{"formula": "AlN(0001), with NH2 on three in four of the top Al atoms and NH3 on the rest", "case": "F atom (in ClF, which has no bond to the surface; bonded to Cl) of reacted ClF3 (split into ClF2 (with no bond to the surface) and F (on H)), coverage 1.00 per nm²", "xc": "PBEsol ΔSCF on r2SCAN+rVV10 geometries", "remark": "not checked against measurements; the slab has an unscreened polarization field; other products may be lower; less sure, as electrons probably drifted into a level that the hole pulls down", "F 1s core-level shift vs. the mean of the 3 F atoms bonded to Cl in gas-phase ClF₃ [eV]": -5.03}